formula & functional & remark & rate per path of hopping in the easiest direction (25 °C) [s⁻¹] & rate per path of hopping in the easiest direction (100 °C) [s⁻¹] & rate per path of hopping in the easiest direction (250 °C) [s⁻¹] & rate per path of hopping in the easiest direction (400 °C) [s⁻¹] \\
\hline
single adatom of Zn on a one-layer-thick WSe$_2$ sheet & transition-state theory on HSE06//r2SCAN+rVV10 with r2SCAN+rVV10's prefactor & the same calculation in r2SCAN+rVV10 missed its lab check on barriers; only a scale, as the barrier is under 3 kT & 3.5e+11 & 3.9e+11 & 4.4e+11 & 4.7e+11 \\